Within AMSET (r²SCAN's bands fitted to HSE06's, with spin-orbit coupling), alpha-PdCl2 (space group Pnnm) is found to have a Seebeck coefficient with 10¹⁹ holes per cm³ at 300 K by AMSET of 445 μV/K, a conductivity with 10¹⁹ holes per cm³ at 300 K by AMSET of 15 S/cm, a mobility of holes at 300 K by AMSET along the second-best axis of 13 cm²/(V s), a rate at which polar phonons scatter holes in the pure crystal at 300 K of 60.6 per ps and a share of polar phonons in the pure crystal's scattering of holes at 300 K of 94 %.